## uncovered (0001) face of ruthenium, surface Ru atom (bonded to 9 Ru, and to Br of the adsorbate; level with the adsorbate-free surface's top heavy atom; one of 9 alike) beside reacted SiBr4 (split into BrSi (on Ru) and 3 × Br (on Ru)), surface concentration Γ = 0.99 nm⁻²
r2SCAN on r2SCAN+rVV10 geometries results
remark: other products may be lower
Bader charge of Ru (ground state): 0.06 e
Bader charge of Ru (with the core hole, counting its charge): -0.23 e
range of the initial-state Ru 3d5/2 shifts over the like atoms (highest less lowest): 0.14 eV